Computed values

According to BEEF-vdW, Sn2Pb2SSe3 in Pmm2, No. 25 (remark: doubtful: the gap is so narrow that the bands may be inverted) has a hole eff. mass (directional harmonic avg.) of 0.124 mₑ.